Simulation summary

| crystal | space group | case | theory | result |
|---|---|---|---|---|
| EuPt4Hg | F-43m, No. 216 | europium-151 Mössbauer spectra | DFT (r2SCAN) | isomer shift against EuF3 (Eu) -6.0 mm/s |
| EuLuCuS3 | Cmcm | 151Eu Mössbauer spectrum | DFT (r2SCAN) | isomer shift against EuF3 (Eu) -12.9 mm/s; quadrupole coupling (Eu) 6.23 mm/s; field gradient Vzz (Eu) 4.96 ×10²¹ V/m²; field gradient's asymmetry (Eu) 0.97 |
| cubic EuF2 | - | europium-151 Mössbauer spectra | DFT (r2SCAN) | isomer shift against EuF3 (Eu) -15.1 mm/s; quadrupole coupling (Eu) 0.00 mm/s |
| EuY2TaO7 | Cmcm, No. 63 | europium-151 Mössbauer spectra | DFT (r2SCAN) | isomer shift against EuF3 (Eu) -0.1 mm/s |
| EuAu | Pnma | 151Eu Mössbauer spectrum | DFT (r2SCAN) | isomer shift against EuF3 (Eu) -6.8 mm/s; quadrupole coupling (Eu) 7.91 mm/s; field gradient Vzz (Eu) 6.29 ×10²¹ V/m²; field gradient's asymmetry (Eu) 0.80 |
| EuHfGe2O7 | C2, No. 5 | europium-151 Mössbauer spectra | DFT (r2SCAN) | isomer shift against EuF3 (Eu) -12.6 mm/s; quadrupole coupling (Eu) 30.38 mm/s; field gradient Vzz (Eu) 24.2 ×10²¹ V/m²; field gradient's asymmetry (Eu) 0.91 |
| Fr2LiEuCl6 | Fm-3m | 151Eu Mössbauer spectrum | r2SCAN+rVV10 | isomer shift against EuF3 (Eu) 0.4 mm/s |
| EuZnSi | P6_3/mmc, No. 194 | europium-151 Mössbauer spectra | DFT (r2SCAN) | isomer shift against EuF3 (Eu) -8.4 mm/s; quadrupole coupling (Eu) -1.34 mm/s; field gradient Vzz (Eu) -1.07 ×10²¹ V/m²; field gradient's asymmetry (Eu) 0.00 |
| EuMn2O5 | Pbam | 151Eu Mössbauer spectrum | DFT (r2SCAN) | isomer shift against EuF3 (Eu) -0.1 mm/s |
| LaEu2PdPt2Pb3 | Amm2, No. 38 | europium-151 Mössbauer spectra | DFT (r2SCAN) | isomer shift against EuF3 (Eu) -7.8 mm/s; quadrupole coupling (Eu) 6.02 mm/s; field gradient Vzz (Eu) 4.79 ×10²¹ V/m²; field gradient's asymmetry (Eu) 0.07 |
| EuAgSeF | P4/nmm | 151Eu Mössbauer spectrum | DFT (r2SCAN) | isomer shift against EuF3 (Eu) -13.3 mm/s; quadrupole coupling (Eu) 7.48 mm/s; field gradient Vzz (Eu) 5.95 ×10²¹ V/m²; field gradient's asymmetry (Eu) 0.00 |
| TlEuS2 | R-3m, No. 166 | europium-151 Mössbauer spectra | r2SCAN+rVV10 | isomer shift against EuF3 (Eu) -3.1 mm/s |